Simulation summary

| formula | case | theory | remark | stable charge state across the Si0.25Ge0.75 band gap [e] |
|---|---|---|---|---|
| Ge dangling bond (backed by two Si and one Ge) with added SH near the interface of SiO2 on relaxed Si0.25Ge0.75(001) | 1.4 Å into the Si0.25Ge0.75 from interface 1 | DFT-r2SCAN | one site in one model; shallow levels aren't counted; a lower structure may be missing; its depth differs with its charge | 0.00 |